copper germanium sulfide in Imm2, indium at the germanium position (In(Ge)), 1/5 substitution / DFT-LDA (remark: doubtful: it includes the strain energy of another functional's geometry) / substitution energy E_sub -0.6 eV
Ag3AsSe4 in P-43m / r2SCAN meta-GGA / lattice parameter a 5.939 Å